Computed values

TASK gives C on O's site with added H near the interface of amorphous HfO2 on amorphous InGa3Zn2O8 (6.8 Å into the amorphous InGa3Zn2O8 from interface 2) (remark: one site in one model; one charge is only metastable; the glass itself may hold the carrier; includes a wider rearrangement of the stack; an unsure charge correction; its depth differs with its charge; the same calculation in HSE06 missed its lab check) an E_t − E_v (+5/+4), a-InGa3Zn2O8 of 3.09 eV.
HISS gives interstitial Cl near the interface of amorphous Al2O3 on amorphous InGa3Zn2O8 (1.3 Å into the amorphous InGa3Zn2O8 from interface 2, bonded to 1 Ga + 1 In + 1 Zn at charge +1, bonded to 1 Ga + 1 Zn at charge -1) (remark: one site in one model; includes a wider rearrangement of the stack; involves a charge at which the stack's own anions bond to each other; the defect moves or rebonds away from this site; not converged with the cell's size; the same calculation in HSE06 missed its lab check) an E_t − E_v (+1/-1), a-InGa3Zn2O8 of 2.19 eV.